Computed values

Calculations on the etch step *AlBr + *Br → AlBr2(g) (the Al is an adatom, and takes Br from the terrace) on (110) surface of RuAl with 4.0 terrace Br per nm² (1.00 nm² surface cell) with rev-vdW-DF2//r2SCAN+rVV10 (remark: not checked against measurements; its electronic state is in doubt; other bonds change too; r2SCAN+rVV10's magnetism here may be an artefact; the open-shell product is less sure; the saddle may be that of another motion) yield an overall activation barrier including product desorption (maximum energy increase from any state to a subsequent one) of 3.94 eV.
Calculations on an O atom (bonded to 1 Ga and 2 Zn; 2.50 Å from the defect) at an O vacancy holding one H (charge -1; as H on metal; the missing O was bonded to 1 In, 2 Ga and 1 Zn; nearest metals Ga at 1.7 Å, Ga at 1.7 Å, Zn at 1.9 Å, In at 2.6 Å and Ga at 3.2 Å) in amorphous In-Ga-Zn oxide (In:Ga:Zn = 1:3:6) with DFT-r2SCAN (remark: such values missed their lab check; a learned potential made the glass; metals trap two of the electrons, and in HSE06 such forms are almost never as stable as charge +1) yield a C_Q(¹⁷O) of 4.92 MHz and a quadrupolar asymmetry parameter η_Q of 0.55.
Calculations on an O atom (bonded to 1 In and 3 Zn; 3.72 Å from the defect) at an O vacancy holding two H (charge +2; as one H on metal and a hydroxyl; the missing O was bonded to 1 In and 2 Zn; nearest metals Zn at 1.9 Å, In at 2.2 Å, Zn at 2.4 Å, In at 3.1 Å and Zn at 3.6 Å) in amorphous In-Ga-Zn oxide (In:Ga:Zn = 2:1:3) with DFT-r2SCAN (remark: not checked against measurements; a learned potential made the glass; without the cell's charged background, about 0.2 eV higher per unit of positive charge; with the core hole its sign may differ) yield an initial-state O 1s core-level binding energy shift relative to the O average in the defect-free film of 0.20 eV and an O 1s binding energy shift in the initial-state approximation, relative to the same atom without the defect of 0.10 eV.
With B2GP-PLYP-D3(BJ)//ωB97X-D3(BJ), we obtain for dissociative electron attachment to gas-phase BBr2(SH) yielding BBr(SH)⁻ + Br (remark: not checked against measurements) a thermochemical reaction threshold ΔE(0 K) of 3.03 eV.
With transition-state theory on ωB97M-V//r2SCAN+rVV10, we obtain for H2O adsorbed on a full inhibitor layer of HCOOH (bound by HCOOH + OH* → CHO2* + H2O; 4.1 per nm²) on amorphous SiO2 with 4.1 OH/nm² (1.45 nm² supercell, gas pressure 10 Pa) (remark: r2SCAN+rVV10 missed its lab check on layers' densities and losses; one patch of a glass that a learned potential made; the reference surface relaxed to a lower form; the slab has a lower form) a log10 of the equilibrium site occupancy (fraction of sites) by the intact molecule at 250 °C, neglecting reactions of -6.1.
Calculations on Fe-substituted m-phase HfO2 (P21/c) with a Fe cation fraction of 6.25% and a compensating O-vacancy fraction of 1.56% (relaxed lattice parameters and positions (zero stress), one Hf30Fe2O63 SQS, no configurational averaging) with r2SCAN+rVV10 yield a mean q_B(Fe) of 1.86 e, a mean q_B(Hf) of 2.72 e and a mean q_B(O) of -1.35 e.
Calculations on Ag on a lattice site (Ag(Fe)) in α-iron with RPBE (remark: this method missed its lab check) yield a trace of the relaxation volume tensor of 12.0 Å³, a slope of the defect formation energy versus biaxial strain in the (110) plane (tensile positive) of -147 meV/% and a ∂E_form/∂ε for [100] uniaxial loading with free lateral relaxation, tensile strain positive of -39 meV/%.
Calculations on an O atom (neighbours Zn at 1.93 Å (which has 4 O), In at 2.09 Å (4 O), In at 2.13 Å (5 O); 2.8 Å from the defect) at an O vacancy (charge +1; the missing O was bonded to 2 In and 1 Ga; nearest metals Ga at 2.0 Å, In at 2.3 Å, In at 2.6 Å, Zn at 2.8 Å and In at 3.1 Å) in amorphous InGaZnO4 (cooled at 270 K/ps) with LAK on r2SCAN geometries (remark: not checked against measurements; a learned potential made the glass; this form is never the stable one in HSE06) yield an isotropic ¹⁷O hyperfine constant a_iso of -49.0 MHz, a ¹⁷O hyperfine tensor eigenvalue closest to zero of -41.4 MHz, a ¹⁷O hyperfine coupling A_yy (intermediate-magnitude principal value) of -41.7 MHz and a principal value of A(¹⁷O) with the largest magnitude of -64.1 MHz.